DFT results

DFT (PBEsol) run on (110) SnZnIrRu surface (P4mm), 8.8 Å thick layer finished: electron work function = 4.8 eV